Calculated properties

* thermal ALD cycle Ru(EtCp)2/purge/H2O/purge for Ru growth on Ru(10-11), doses: 10 Pa for 2 s then 100 Pa for 10 s, with 5 s purges: a mean-field microkinetic model on rev-vdW-DF2 (worse than guessing on published processes) (remark: this model missed its lab check; the model has no sink for the precursor's carbon, so any that stays limits growth; no sign that the precursor is stable; rests on which adsorbates are assumed to crowd each other; the precursor may go on decomposing, so the real window may end far lower; the film may be impure) ALD window upper limit (scan range 50–400 °C) 400 °C